Computed values

DD-RSH-CAM run on rhombohedral Ba2BiSbO6, +1% biaxial strain parallel to (0001) finished: computed E_g (direct) = 4.863 eV